First-principles data

DFT-PBEsol gives AlCu2GaSc4 (R-3m, rhombohedral) an average DOS within approximately ±0.4 eV of the Fermi level of 0.763 states/eV per atom.
HSEsol predicts that a neutral Sb-site vacancy in Au2SbSr2 (C2/m, monoclinic) (30-atom simulation cell) has an average DOS within approximately ±0.4 eV of the Fermi level of 0.332 states/eV per atom.
r²SCAN+SOC gives N-site C (site 3 of 3) in Hf2MoN3 (P-6m2, hexagonal) (1 out of 24) an average DOS within approximately ±0.4 eV of the Fermi level of 0.524 states/eV per atom.
optB88-vdW predicts that Si-site Rh in fluorite-type CoSi2 (Fm-3m, cubic) (1 out of 16) has an average DOS within approximately ±0.4 eV of the Fermi level of 0.381 states/eV per atom.